Simulation summary

We ran ωB97X-D3(BJ) on gaseous CHFCl2⁺ (doublet, cation of: dichlorofluoromethane) and found that its stockholder (Hirshfeld) charge on C is 0.17 e, its stockholder (Hirshfeld) charge on H is 0.13 e, its stockholder (Hirshfeld) charge on F is 0.02 e, its Hirshfeld partial charge on each chlorine atom is 0.34 e, its unpaired spin population on carbon from Hirshfeld analysis is 0.02 and its unpaired spin population on hydrogen from Hirshfeld analysis is 0.00.
When gaseous CFCl (name: chlorofluoromethylene) is calculated with ωB97X-D3(BJ), the stockholder (Hirshfeld) charge on C is 0.02 e, the stockholder (Hirshfeld) charge on F is -0.02 e and the stockholder (Hirshfeld) charge on Cl is 0.00 e.
We ran ωB97X-D3(BJ) on gaseous CH2I2⁻ (doublet, in loosely held pieces, anion of: diiodomethane) and found that its stockholder (Hirshfeld) charge on C is -0.16 e, its Hirshfeld partial charge on each hydrogen atom is 0.04 e, its minimum Hirshfeld charge on a single I atom is -0.87 e, its highest Hirshfeld charge on any I atom is -0.05 e, its unpaired spin population on carbon from Hirshfeld analysis is 0.75 and its Hirshfeld N$_{α}$ − N$_{β}$ for each H atom is 0.05.
We ran ωB97X-D3(BJ) on gaseous CH3⁻ (singlet, anion of: methyl radical) and found that its stockholder (Hirshfeld) charge on C is -0.75 e and its Hirshfeld partial charge on each hydrogen atom is -0.08 e.